Simulation summary

## GeSeS (I2_12_12_1)
PBE0 results
remark: doubtful: it includes the strain energy of another functional's geometry
mixing energy relative to GeSe2 and GeS2 in the I-42d structure: 6.198 meV/atom